DFT results

According to r2SCAN+rVV10, Zn-doped rock-salt MgO (8 Zn replacing Mg in 16 formula units) (one SQS supercell relaxed to zero stress, P1 symmetry, pseudocubic a ≤ b ≤ c) (remark: this method missed its lab check) has a soft-mode frequency ωs in the a direction of 376 cm-1, a soft TO mode frequency for E ∥ b of 341 cm-1, a soft-mode wavenumber along c of 350 cm-1, a soft-mode dielectric strength normalised to the sum over all polar phonons (E ∥ a) of 0.19, a Δε_soft/ε_ion along b of 0.12 and a soft-mode fraction of the ionic dielectric constant along c of 0.15. At the GGA-PBEsol level, perovskite BaTiO3 with 1 Ga for Ti and 1 Ta for Ti in 8 formula units (lowest arrangement found, stress-free, space group Cm, pseudocubic axes a ≤ b ≤ c) (remark: the same calculation in r2SCAN+rVV10 missed its lab check; the cell is polar, so this may be a frozen ferroelectric's response) shows a soft-mode frequency ωs in the a direction of 137 cm-1, a soft TO mode frequency for E ∥ b of 137 cm-1, a soft-mode wavenumber along c of 167 cm-1, a soft-mode dielectric strength normalised to the sum over all polar phonons (E ∥ a) of 0.22, a Δε_soft/ε_ion along b of 0.22 and a soft-mode fraction of the ionic dielectric constant along c of 0.16. At the r2SCAN+rVV10 level, the perovskite phase of BaTiO3 (coherent epitaxial (001) film on LaNiO3 substrate, space group P4mm, axes apc ≤ bpc) (remark: this method missed its lab check; the cell is polar, so this may be a frozen ferroelectric's response; r2SCAN+rVV10 missed a lab check of how strain shifts anatase's soft mode) shows a soft-mode frequency ωs in the a direction of 228 cm-1, a soft TO mode frequency for E ∥ b of 228 cm-1, a soft-mode wavenumber along c of 167 cm-1, a soft-mode dielectric strength normalised to the sum over all polar phonons (E ∥ a) of 0.78, a Δε_soft/ε_ion along b of 0.78 and a soft-mode fraction of the ionic dielectric constant along c of 0.65. According to DFT-LDA, Pb-substituted Ruddlesden-Popper Sr4Ti3O10 (4 Pb on Sr sites per 2 f.u.) (lowest-energy arrangement found, stress-free, space group P1, axes of the ideal Ruddlesden-Popper cell with a ≤ b) (remark: the same calculation in r2SCAN+rVV10 missed its lab check; the cell is polar, so this may be a frozen ferroelectric's response) has a soft-mode frequency ωs in the a direction of 112 cm-1, a soft TO mode frequency for E ∥ b of 43 cm-1, a soft-mode wavenumber along c of 43 cm-1, a soft-mode dielectric strength normalised to the sum over all polar phonons (E ∥ a) of 0.50, a Δε_soft/ε_ion along b of 0.11 and a soft-mode fraction of the ionic dielectric constant along c of 0.59. According to GGA-PBEsol, a perovskite superlattice with SrZrO3 and BaZrO3 layered parallel to the (111) plane (space group P-1, 2 then 2 cation planes repeated, stress-free, pseudocubic axes c ≥ b ≥ a) (remark: the same calculation in r2SCAN+rVV10 missed its lab check; its symmetry isn't settled) has a soft-mode frequency ωs in the a direction of 124 cm-1, a soft TO mode frequency for E ∥ b of 70 cm-1, a soft-mode wavenumber along c of 70 cm-1, a soft-mode dielectric strength normalised to the sum over all polar phonons (E ∥ a) of 0.33, a Δε_soft/ε_ion along b of 0.21 and a soft-mode fraction of the ionic dielectric constant along c of 0.17. At the r2SCAN+rVV10 level, (Zn, La) co-substituted perovskite SrZrO3 (1 Zn on Zr sites and 2 La on Sr sites per 8 formula units) (lowest-energy configuration found, zero stress, space group P1, pseudocubic axes with a ≤ b ≤ c) (remark: this method missed its lab check; the cell is polar, so this may be a frozen ferroelectric's response) shows a soft-mode frequency ωs in the a direction of 123 cm-1, a soft TO mode frequency for E ∥ b of 237 cm-1, a soft-mode wavenumber along c of 208 cm-1, a soft-mode dielectric strength normalised to the sum over all polar phonons (E ∥ a) of 0.12, a Δε_soft/ε_ion along b of 0.09 and a soft-mode fraction of the ionic dielectric constant along c of 0.11. According to GGA-PBEsol, the 8-formula-unit perovskite CaTiO3 cell containing 1 Bi and 1 Li in place of Ca atoms (unstressed, most stable arrangement identified, Pm space group, pseudo-cubic notation with a ≤ b ≤ c) (remark: the same calculation in r2SCAN+rVV10 missed its lab check; the perovskite cell's tilts and polarity may come from its cation order; the cell is polar, so this may be a frozen ferroelectric's response) has a soft-mode frequency ωs in the a direction of 61 cm-1, a soft TO mode frequency for E ∥ b of 70 cm-1, a soft-mode wavenumber along c of 70 cm-1, a soft-mode dielectric strength normalised to the sum over all polar phonons (E ∥ a) of 0.29, a Δε_soft/ε_ion along b of 0.16 and a soft-mode fraction of the ionic dielectric constant along c of 0.11. According to DFT-LDA, RP Sr3Ti2O7 ((001)-oriented film under -0.5% biaxial strain, space group I4/mmm, axes of the ideal Ruddlesden-Popper cell with a ≤ b) (remark: the same calculation in r2SCAN+rVV10 missed its lab check; r2SCAN+rVV10 missed a lab check of how strain shifts anatase's soft mode) has a soft-mode frequency ωs in the a direction of 103 cm-1, a soft TO mode frequency for E ∥ b of 103 cm-1, a soft-mode dielectric strength normalised to the sum over all polar phonons (E ∥ a) of 0.12 and a Δε_soft/ε_ion along b of 0.12. According to r2SCAN+rVV10, a perovskite superlattice with BaTiO3 and BaSnO3 layered parallel to the (110) plane (repeat unit of 1 then 1 cation planes, zero applied stress, space group P4mm, axes a ≤ b of the pseudocubic cell) (remark: this method missed its lab check) has a soft-mode frequency ωs in the a direction of 103 cm-1, a soft TO mode frequency for E ∥ b of 103 cm-1, a soft-mode wavenumber along c of 146 cm-1, a soft-mode dielectric strength normalised to the sum over all polar phonons (E ∥ a) of 0.19, a Δε_soft/ε_ion along b of 0.19 and a soft-mode fraction of the ionic dielectric constant along c of 0.28. At the DFT-LDA level, perovskite CaTiO3 with 4 Bi for Ca and 4 Sc for Ti in 8 formula units (one quasi-random cell, stress-free, space group Cc, pseudocubic axes a ≤ b ≤ c) (remark: the same calculation in r2SCAN+rVV10 missed its lab check; the perovskite cell's tilts and polarity may come from its cation order; the cell is polar, so this may be a frozen ferroelectric's response) shows a soft-mode frequency ωs in the a direction of 76 cm-1, a soft TO mode frequency for E ∥ b of 76 cm-1, a soft-mode wavenumber along c of 46 cm-1, a soft-mode dielectric strength normalised to the sum over all polar phonons (E ∥ a) of 0.10, a Δε_soft/ε_ion along b of 0.10 and a soft-mode fraction of the ionic dielectric constant along c of 0.28. At the DFT-LDA level, (Sc, Cl) co-doped anatase TiO2 (1 Sc_Ti + 1 Cl_O in 16 f.u.) (lowest-energy config. found, stress = 0, SG Pm, ideal anatase axes a ≤ b) (remark: the same calculation in r2SCAN+rVV10 missed its lab check; the cell is polar, so this may be a frozen ferroelectric's response) shows a soft-mode frequency ωs in the a direction of 164 cm-1, a soft TO mode frequency for E ∥ b of 233 cm-1, a soft-mode wavenumber along c of 325 cm-1, a soft-mode dielectric strength normalised to the sum over all polar phonons (E ∥ a) of 0.11, a Δε_soft/ε_ion along b of 0.31 and a soft-mode fraction of the ionic dielectric constant along c of 0.12. At the r2SCAN+rVV10 level, the 8-formula-unit rutile TiO2 cell containing 1 Zn in place of Ti and 1 more in interstitial positions (minimum-energy configuration among those examined, no residual stress, sp. gr. P1, rutile parent-cell axes (a ≤ b)) (remark: this method missed its lab check; functionals give different forms of the rutile cell; functionals disagree on whether it's polar; the cell is polar, so this may be a frozen ferroelectric's response; undoped rutile TiO2 comes out much too soft) shows a soft-mode frequency ωs in the a direction of 29 cm-1, a soft TO mode frequency for E ∥ b of 29 cm-1, a soft-mode wavenumber along c of 29 cm-1, a soft-mode dielectric strength normalised to the sum over all polar phonons (E ∥ a) of 0.25, a Δε_soft/ε_ion along b of 0.10 and a soft-mode fraction of the ionic dielectric constant along c of 0.25. At the r2SCAN+rVV10 level, perovskite BaTiO3 with 1 Bi for Ba and 1 Li for Ba in 8 formula units (lowest arrangement found, stress-free, space group P4mm, pseudocubic axes a ≤ b ≤ c) (remark: this method missed its lab check; the cell is polar, so this may be a frozen ferroelectric's response) shows a soft-mode frequency ωs in the a direction of 83 cm-1, a soft TO mode frequency for E ∥ b of 83 cm-1, a soft-mode wavenumber along c of 179 cm-1, a soft-mode dielectric strength normalised to the sum over all polar phonons (E ∥ a) of 0.39, a Δε_soft/ε_ion along b of 0.39 and a soft-mode fraction of the ionic dielectric constant along c of 0.30. At the GGA-PBEsol level, RP Sr4Sn3O10 (stress-free P21/c structure, axes of the undistorted Ruddlesden-Popper cell, a ≤ b) (remark: the same calculation in r2SCAN+rVV10 missed its lab check; the Ruddlesden-Popper cell can't hold tilts that may lower it) shows a soft-mode frequency ωs in the a direction of 227 cm-1, a soft TO mode frequency for E ∥ b of 227 cm-1, a soft-mode wavenumber along c of 151 cm-1, a soft-mode dielectric strength normalised to the sum over all polar phonons (E ∥ a) of 0.10, a Δε_soft/ε_ion along b of 0.10 and a soft-mode fraction of the ionic dielectric constant along c of 0.22. According to r2SCAN+rVV10, Ruddlesden-Popper Sr4Ti3O10 with 1 La for Sr and 1 Na for Sr in 2 formula units (lowest arrangement found, stress-free, space group P1, the ideal Ruddlesden-Popper cell's axes a ≤ b) (remark: this method missed its lab check; the Ruddlesden-Popper cell can't hold tilts that may lower it; the cell is polar, so this may be a frozen ferroelectric's response; its force constants are noisier than usual) has a soft-mode frequency ωs in the a direction of 80 cm-1, a soft TO mode frequency for E ∥ b of 103 cm-1, a soft-mode wavenumber along c of 195 cm-1, a soft-mode dielectric strength normalised to the sum over all polar phonons (E ∥ a) of 0.27, a Δε_soft/ε_ion along b of 0.16 and a soft-mode fraction of the ionic dielectric constant along c of 0.18. At the GGA-PBEsol level, a perovskite superlattice with BaTiO3 and BaZrO3 layered parallel to the (110) plane (2 and 2 cation planes in turn, stress-free, space group Pma2, pseudocubic axes a ≤ b) (remark: the same calculation in r2SCAN+rVV10 missed its lab check; the cell is polar, so this may be a frozen ferroelectric's response) shows a soft-mode frequency ωs in the a direction of 94 cm-1, a soft TO mode frequency for E ∥ b of 94 cm-1, a soft-mode wavenumber along c of 126 cm-1, a soft-mode dielectric strength normalised to the sum over all polar phonons (E ∥ a) of 0.15, a Δε_soft/ε_ion along b of 0.15 and a soft-mode fraction of the ionic dielectric constant along c of 0.41.